(210) MoSiZr surface [Pnma, no. 62]
functional: r²SCAN
adsorption energy of intact NH3 (r²SCAN): -1.18 eV

(110) L21 GeMnNi2 surface
functional: r²SCAN
adsorption energy of intact NH3 (r²SCAN): -0.87 eV

(111) HgPb26 surface [Fm-3m, no. 225]
functional: r²SCAN
adsorption energy of intact NH3 (r²SCAN): -0.24 eV

beta-MoB [Cmcm], (111) surface
functional: r²SCAN
adsorption energy of intact NH3 (r²SCAN): -1.11 eV

(001) LaOSn surface [P4/nmm, no. 129]
functional: r²SCAN
adsorption energy of intact NH3 (r²SCAN): -0.78 eV

(114) In3Zr surface [I4/mmm, no. 139]
functional: r²SCAN
adsorption energy of intact NH3 (r²SCAN): -1.19 eV

LaBi2 [Cmcm], (021) surface
functional: r²SCAN
adsorption energy of intact NH3 (r²SCAN): -0.86 eV

(111) AsCu3S4 surface [P-43m, no. 215]
functional: r²SCAN
adsorption energy of intact NH3 (r²SCAN): -0.24 eV

(001) N5NbTi4 surface [I4/m, no. 87]
functional: r²SCAN
adsorption energy of intact NH3 (r²SCAN): -0.83 eV

(001) Al4CoFe2 surface [C2/m, no. 12]
functional: r²SCAN
adsorption energy of intact NH3 (r²SCAN): -1.12 eV

(10-14) C2CrTi surface [R-3m, no. 166]
functional: r²SCAN
adsorption energy of intact NH3 (r²SCAN): -0.82 eV

(0001) CaLaNi2Pb2 surface [P-3m1, no. 164]
functional: r²SCAN
adsorption energy of intact NH3 (r²SCAN): -0.70 eV

Ni2Se [Cmcm], (010) surface
functional: r²SCAN
adsorption energy of intact NH3 (r²SCAN): -0.10 eV

(11-20) AgCuGa2O4 surface [P-6m2, no. 187]
functional: r²SCAN
adsorption energy of intact NH3 (r²SCAN): -1.16 eV